r²SCAN predicts that La2NiPt3P4 (P-4m2) has a ΔE_f of -1.11 eV per atom.